First-principles data

neutral Br atom interacting with a neutral La atom in vacuum, lowest electronic state found, spin-unrestricted / scalar-relativistic r2SCAN / net number of unpaired spins (0.3 Å apart): 0.00 / net number of unpaired spins (0.35 Å apart): 2 / net number of unpaired spins (0.4 Å apart): 2 / net number of unpaired spins (0.45 Å apart): 2 / net number of unpaired spins (0.5 Å apart): 0.00 / net number of unpaired spins (0.6 Å apart): 6